Simulation summary

crystal	symmetry	case	functional	remark	result
Al₃GaN₂P₂	Pm	-	GGA-PBE	-	incompressibility 120 GPa
gamma′-Fe₄C	Pm3̄m	spins alternating (111) planes	GGA-PBE	-	density of electronic states g(E) within roughly 0.4 eV on either side of the Fermi level 1.273 states/eV per atom; maximum spin magnetic moment on a single atom 3.021 μ_B; relative energy vs. the run started from ferromagnetic order 116.5 meV per Fe atom
In₂MnBa₂O₆	I4/mmm	-	PBE+U	-	magnetic moment 0.40 Bohr magnetons per atom
RuTi	Pm3̄m	on the lattice of TiCo	BLYP	without LO-TO splitting	highest optical phonon frequency at Γ 251 cm⁻¹
MgNa₂Se₂	Ibam	-	PBE0@PBE	-	calculated VBM–CBM gap 3.72 eV
Sn₂CoMn	P2/m	-	DFT-LDA	-	density of electronic states g(E) within roughly 0.4 eV on either side of the Fermi level 0.816 states/eV per atom; spin polarisation in the vicinity of the Fermi level -35.02 %; maximum spin magnetic moment on a single atom 2.486 μ_B
Sn₄SSeTe₂	P2/m	-1.5% biaxial strain in the (001) plane	PET-OMAD-S (machine-learned potential)	-	average volume per atom 27.6 A^3/atom
Mo₃WSe₈	Pmm2	-3.6% biaxial strain in the (010) plane	HSE06@PBE	-	calculated VBM–CBM gap 1.33 eV